Computed values

With r²SCAN, we obtain for TaN in I41md, no. 109 a C11 of 782 GPa, a C12 of 166 GPa, a C13 of 157 GPa, a C33 of 709 GPa, a C44 of 248 GPa and a C66 of 262 GPa.
With r²SCAN, we obtain for La2Pd4GaGe3 in P-4m2 a shortest Pd–Ge distance of 2.49 Å, a shortest Pd–Ga distance of 2.54 Å and a shortest La–Pd distance of 3.33 Å.
With r²SCAN, we obtain for Cr4GeAsN2 in P-6m2, no. 187 a volume of 11.9 Å³ per atom.
Calculations on LiCuP3O9 in P-1, no. 2 with r²SCAN yield an E_above_hull of 11 meV per atom, a cohesive energy of 5.09 eV/atom and a D_calc of 3.02 g/cm3.
With r2SCAN+U, we obtain for Li4MnW3O12 in P2 a b-axis electron effective mass of 2.0 m_0, a m_e* (13° from [10−1]) of 2.1 m_0 and a m_e* (14° from [101]) of 4.8 m_0.
Calculations on AlTi2O5 in Cmcm with r2SCAN+U yield a bulk modulus of 201 GPa.
Calculations on BaMoO4 in Pnma with r²SCAN yield an electron band mass of 6.50 m_0.
With r²SCAN, we obtain for V6WMo2 in Fmmm, no. 69 a density of states at the Fermi energy including spin-orbit interaction of 1.05 per eV per atom.
With r2SCAN shifted to the HSE06 gap, we obtain for NaRuF6 in R-3, no. 148 a direct optical absorption onset E_onset at 1 μm⁻¹ of 3.88 eV, a theoretical excess of the optical onset over the energy gap of 0.08 eV, a direct optical absorption onset E_onset at 10 μm⁻¹ of 3.98 eV, a direct-transition absorption coefficient α(589 nm) of 0.00 per μm and an ideal solar cell efficiency for a 0.5 μm thick absorber with direct absorption only of 0.1 %.
With r²SCAN, we obtain for VIrPt2 in P4/mmm a V magnetic moment of 1.36 μB, an Ir magnetic moment of -0.31 μB and a Pt magnetic moment of -0.11 μB.
With r²SCAN, we obtain for HfZr2Zn6 in P6/mmm, no. 191 a Fermi-level DOS projected onto Hf 5d orbitals (per eV per Hf atom) of 1.38, a Fermi-level DOS projected onto Zr 4d orbitals (per eV per Zr atom) of 1.56 and a Fermi-level DOS projected onto Zn 3d orbitals (per eV per Zn atom) of 0.024.
Calculations on ordered Ga0.5Al0.5Sb in R3m, no. 160 with r2SCAN+rVV10 yield a density of states effective mass for electrons of 0.071 m_0, an effective conduction band density of states (300 K) of 4.7e+17 cm^-3, an energy separation between the two lowest conduction bands of 1.10 eV, a hole mass of 0.32 m_0, a density of states effective mass of holes of 1.1 m_0 and a valence band effective density of states N_v at 300 K of 2.9e+19 cm^-3.
Calculations on Ti8MoAl2 in C2/m, no. 12 with r²SCAN yield a formation energy per atom of -0.19 eV/atom.
Calculations on MgCoO3 in Pnma with r2SCAN+U yield a cobalt 3d occupation number per atom of 6.9, a Co 3d-band center vs. VBM (occupied states) of -3.67 eV, an oxygen 2p occupation number per atom of 5.1 and an O 2p-band center vs. VBM (occupied states) of -2.94 eV.
With r²SCAN, we obtain for Y3Rh3In2Sn in Amm2, no. 38 a modulus of elasticity in shear of 29.0 GPa, an E of 79.9 GPa, a Poisson's ratio ν of 0.38, a D_calc of 8.08 g/cm3, a hydrostatic bulk modulus of 108 GPa and a universal anisotropy index A^U of 1.1.
With r2SCAN+rVV10, we obtain for NaLaCdCl6 in P-31c, no. 163 a magnitude of the La quadrupole coupling constant of 24.4 MHz, a highest nuclear quadrupole resonance frequency of lanthanum of 5.23 MHz, an EFG V_zz (Cd) of 0.31 ×10²¹ V/m², an electric field gradient asymmetry η at the cadmium nucleus of 0.00, an EFG V_zz (Cl) of 5.92 ×10²¹ V/m² and an electric field gradient asymmetry η at the chlorine nucleus of 0.99.